gas-phase ion-pair formation e⁻ + AsH(NMe2) → AsH⁻ + NMe2⁺ + e⁻ / PBE0-D3(BJ)//ωB97X-D3(BJ) (remark: not checked against measurements; a ground state's spin is unsure; the ion is taken intact, though it has a lower isomer) / thermochemical reaction threshold ΔE(0 K): 9.98 eV
gas-phase dissociative electron attachment e⁻ + MoCp2(NH2)2 → MoCp2(NH2)⁻ + NH2 / r2SCAN-D4//ωB97X-D3(BJ) (remark: not checked against measurements) / thermochemical reaction threshold ΔE(0 K): 1.46 eV
the gas-phase dissociative ionization e⁻ + GeCl3(OPh) → GeCl3⁺ + OPh + 2 e⁻ / ωB97M-V//ωB97X-D3(BJ) (remark: not checked against measurements) / thermochemical reaction threshold ΔE(0 K): 11.31 eV
the gas-phase dissociative ionization e⁻ + RuF3 → RuF2 + F⁺ + 2 e⁻ / B2GP-PLYP-D3(BJ)//ωB97X-D3(BJ) (remark: not checked against measurements) / thermochemical reaction threshold ΔE(0 K): 20.48 eV
ionizing electron–Li(O<sub>2</sub>CH) collision yielding neutral Li, a rearranged O<sub>2</sub>CH cation and 2 free electrons in the gas phase / ωB97M-V//ωB97X-D3(BJ) (remark: not checked against measurements) / thermochemical reaction threshold ΔE(0 K): 12.84 eV
gas-phase dissociative electron attachment e⁻ + Me2NNH2 → CH3NNH2 + CH3⁻, parent molecule: 1,1-dimethylhydrazine / B2GP-PLYP-D3(BJ)//ωB97X-D3(BJ) (remark: not checked against measurements) / thermochemical reaction threshold ΔE(0 K): 2.65 eV
gas-phase dissociative electron attachment e⁻ + ZnH(OEt) → ZnH + OEt⁻ / ωB97M-V//ωB97X-D3(BJ) (remark: not checked against measurements) / thermochemical reaction threshold ΔE(0 K): 2.11 eV
gas-phase dissociative electron attachment e⁻ + AlMe2(OH2) → AlMe(OH2) + CH3⁻ / CCSD(T)//ωB97X-D3(BJ) (remark: not checked against measurements) / thermochemical reaction threshold ΔE(0 K): 2.02 eV
gas-phase dissociative electron attachment e⁻ + ZnEt(NH2) → Zn(NH2)⁻ + C2H5 / B2GP-PLYP-D3(BJ)//ωB97X-D3(BJ) (remark: not checked against measurements) / thermochemical reaction threshold ΔE(0 K): 1.76 eV
gas-phase dissociative ionization e⁻ + Cu(nacnac)(CO) → Cu(CO) + nacnac⁺ (rearranged) + 2 e⁻, nacnac: N,N'-dimethyl-2,4-pentanediiminato / B2GP-PLYP-D3(BJ)//ωB97X-D3(BJ) (remark: not checked against measurements) / thermochemical reaction threshold ΔE(0 K): 9.21 eV
gas-phase dissociative ionization e⁻ + MgCl(OMe) → Mg(OMe)⁺ + Cl + 2 e⁻ / ωB97M-V//ωB97X-D3(BJ) (remark: not checked against measurements) / thermochemical reaction threshold ΔE(0 K): 12.14 eV
gas-phase dissociative electron attachment e⁻ + TeH(OSiMe3) → Te(OSiMe3)⁻ + H / B2GP-PLYP-D3(BJ)//ωB97X-D3(BJ) (remark: not checked against measurements) / thermochemical reaction threshold ΔE(0 K): 0.54 eV
gas-phase ion-pair formation e⁻ + SbH2(tBu) → SbH2⁻ + tBu⁺ + e⁻ / B2GP-PLYP-D3(BJ)//ωB97X-D3(BJ) (remark: not checked against measurements) / thermochemical reaction threshold ΔE(0 K): 7.52 eV
reaction COF<sub>2</sub>(g) + e⁻ → CF<sub>2</sub>⁺(g) + O⁻(g) + e⁻ / PBE0-D3(BJ)//ωB97X-D3(BJ) (remark: not checked against measurements) / thermochemical reaction threshold ΔE(0 K): 16.66 eV
gas-phase dissociative ionization e⁻ + Si(OH)(OtBu)2 → Si(OtBu)2⁺ + OH + 2 e⁻ / B2GP-PLYP-D3(BJ)//ωB97X-D3(BJ) (remark: not checked against measurements) / thermochemical reaction threshold ΔE(0 K): 11.22 eV
gas-phase electron-impact dissociative ionization SnHI<sub>3</sub> + e⁻ → H⁺ + SnI<sub>3</sub> + 2e⁻ / CCSD(T)//ωB97X-D3(BJ) (remark: not checked against measurements) / thermochemical reaction threshold ΔE(0 K): 16.30 eV
gas-phase dissociative electron attachment e⁻ + Zr(NMe2)2 → Zr(NMe2) + NMe2⁻ / B2GP-PLYP-D3(BJ)//ωB97X-D3(BJ) (remark: not checked against measurements; a ground state's spin is unsure) / thermochemical reaction threshold ΔE(0 K): 3.40 eV
the gas-phase dissociative ionization e⁻ + RuCpCl(CO)2 → RuCl(CO)2 + Cp⁺ + 2 e⁻ / PBE0-D3(BJ)//ωB97X-D3(BJ) (remark: not checked against measurements) / thermochemical reaction threshold ΔE(0 K): 11.57 eV
gas-phase dissociative ionization e⁻ + GaCl2(OiPr) → GaCl(OiPr) + Cl⁺ + 2 e⁻ / ωB97M-V//ωB97X-D3(BJ) (remark: not checked against measurements) / thermochemical reaction threshold ΔE(0 K): 17.20 eV
gas-phase electron-impact dissociative ionization ZrClI + e⁻ → I⁺ + ZrCl + 2e⁻ / PBE0-D3(BJ)//ωB97X-D3(BJ) (remark: not checked against measurements; includes a large, rough spin-orbit shift; a ground state's spin is unsure) / thermochemical reaction threshold ΔE(0 K): 14.21 eV
reaction InCl(OH)<sub>2</sub>(g) + e⁻ → In(OH)<sub>2</sub>⁺(g) + Cl⁻(g) + e⁻ / PBE0-D3(BJ)//ωB97X-D3(BJ) (remark: not checked against measurements) / thermochemical reaction threshold ΔE(0 K): 7.89 eV
reaction GeH<sub>2</sub>(OH)(g) + e⁻ → GeH(OH)⁺(g) + H⁻(g) + e⁻ / CCSD(T)//ωB97X-D3(BJ) (remark: not checked against measurements) / thermochemical reaction threshold ΔE(0 K): 10.16 eV
the gas-phase dissociative electron attachment e⁻ + Ni(acac)2 → Ni(acac)⁻ + acac, acac: acetylacetonato / ωB97M-V//ωB97X-D3(BJ) (remark: not checked against measurements; a ground state's spin is unsure; spin-contaminated) / thermochemical reaction threshold ΔE(0 K): 3.51 eV
gas-phase dissociative electron attachment e⁻ + Si(SiMe3)F2 → SiF2⁻ + SiMe3 / PBE0-D3(BJ)//ωB97X-D3(BJ) (remark: not checked against measurements) / thermochemical reaction threshold ΔE(0 K): 1.10 eV